Cs<sub>2</sub>GeI<sub>4</sub> in I4/mmm, (100) slab, 5.8 Å thick film by DFT (LDA) → electron affinity 3.3 eV
ordered YTa<sub>0.5</sub>Nb<sub>0.5</sub>O<sub>4</sub> in Cm by hybrid DFT (HSE06) → calculated width of the largest electronic gap close to E<sub>F</sub> 5.080 eV, calculated electronic gap between occupied and empty levels 5.080 eV
barite-type KBF<sub>4</sub>, (010) slab, 8.2 Å thick film by DFT (LDA) → calculated minimum direct band gap 7.073 eV
In<sub>2</sub>S<sub>3</sub> in Cm, 2D slab, layer number N = 1 by DFT (LDA) (remark: doubtful) → electron affinity 5.4 eV
La<sub>3</sub>Zn<sub>2</sub> in I4/mmm, (101) slab, 7.3 Å thick film by r2SCAN+rVV10 → calculated electronic band gap 0.0 eV
RbNaO in P4/nmm by SCAN → calculated minimum direct band gap 2.907 eV
Sc<sub>5</sub>Bi<sub>4</sub>Te in I4/m, (110) slab, 13.2 Å thick film by DFT (r2SCAN) → density of states within about 0.2 eV of the Fermi energy 0.311 states/eV per atom
Ga<sub>7</sub>PSb<sub>6</sub> in P1, point defect Va<sub>Ga</sub> (q = 0) (site 1 of 7), 28-atom supercell, referenced to the pure elements by PBEsol+D3(BJ) (remark: doubtful: it includes the strain energy of another functional's geometry) → formation energy 2.5 eV
W2GeSi3 in P21/m, neutral Ge vacancy, 24-atom cell, from the pure elements by r2SCAN+SOC (remark: doubtful: it includes the strain energy of another functional's geometry) → formation energy 1.8 eV
FeCo<sub>3</sub>Ge in Cmcm, (001) slab, 4.0 Å thick film by DFT (r2SCAN) → γ<sub>surf</sub> 2.0 J/m2
Mg<sub>2</sub>CdZn<sub>4</sub>O<sub>7</sub> in R3m, point defect Mg<sub>Zn</sub> (q = 0) (site 1 of 4), 42-atom supercell, referenced to the pure elements by r2SCAN+D3(BJ)-ATM → formation energy -2.5 eV
ordered MgSnP<sub>0.5</sub>As<sub>1.5</sub> in C2 by mBJ → calculated width of the largest electronic gap close to E<sub>F</sub> 1.449 eV, calculated electronic gap between occupied and empty levels 1.449 eV
MnNi<sub>5</sub>Zn<sub>6</sub> in Immm, (001) slab, 16.9 Å thick film by DFT (r2SCAN) → density of states within about 0.2 eV of the Fermi energy 0.402 states/eV per atom, spin polarization near E<sub>F</sub> -12.89 %, maximum site-projected spin moment 3.760 μB
Hf3C2Sn in P63/mmc, neutral B interstitial, 36-atom cell, from the pure elements by PET-MAD-S 1.6 (machine-learned potential) → formation energy 1.9 eV
Al₄GaInAs₆ in Cm, neutral vacancy on the As sublattice (VAs) (site 6 of 6), 36-atom cell, from the pure elements by DFT (PBEsol) → formation energy 2.9 eV
Ba<sub>5</sub>Sr<sub>4</sub>Mg in P4/mmm by DFT (r2SCAN) → mean atomic volume 58 Å^3/atom
InBi in P4/nmm, point defect P<sub>Bi</sub>, x_P = 12.5% by DFT (r2SCAN) (remark: doubtful: it relaxed to a cell whose proportions differ from the given one's by over 8%) → density of states within about 0.4 eV of the Fermi energy 0.336 states/eV per atom
Ti<sub>4</sub>GaGeN<sub>2</sub> in P-6m2, point defect Pb<sub>Ga</sub>, sublattice concentration 1/4 by DFT (r2SCAN) (remark: doubtful) → substitutional energy 1.3 eV
Zr<sub>3</sub>V<sub>3</sub>C in Fd-3m, point defect N<sub>C</sub>, sublattice concentration 1/4 by DFT (r2SCAN) → density of states within about 0.4 eV of the Fermi energy 1.202 states/eV per atom
La3Ni2Ge2 in Immm, (100) surface, 8.5 Å film by DFT (PBEsol) → density of states within about 0.2 eV of the Fermi energy 0.914 states/eV per atom
NiCo<sub>2</sub>Te<sub>4</sub> in I4<sub>1</sub>/amd, point defect Co<sub>Ni</sub> (q = 0), supercell size: 28 atoms by optB86b-vdW → density of states within about 0.4 eV of the Fermi energy 0.531 states/eV per atom
Y<sub>8</sub>Ge<sub>5</sub>Te in I-4, point defect Bi<sub>Ge</sub> (site 1 of 2), sublattice concentration 1/10 by hybrid DFT (HSE06) → substitutional energy 0.3 eV
ZrTi3Te8, sheet by DFT (r2SCAN) → WF 5.0 eV
Zr3CoNiSi3 in Amm2, Au substituting for Ni, 1 in 6 by hybrid DFT (HSE06) → density of states within about 0.4 eV of the Fermi energy 0.423 states/eV per atom